Computed values

Q: What does LDA (VWN) give for MnNiCo2Pd12 (I4/mmm) (remark: doubtful: it includes the strain energy of another functional's geometry)?
A: The E_mix (ref. MnCoPd6 and NiCoPd6, both P4/mmm) is -1.428 meV/atom.